First-principles data

r²SCAN+rVV10 run on C6H9ClN2O6P2 (P-1) finished: average C Bader charge = 0.15 e, average H Bader charge = 0.40 e, average P Bader charge = 3.66 e, average O Bader charge = -1.51 e, average N Bader charge = -1.32 e, average Cl Bader charge = -0.12 e
r2SCAN run on Li2 Sb1 Se4 Tb1 (P2/m) finished: conduction-band effective mass = 0.35 m_e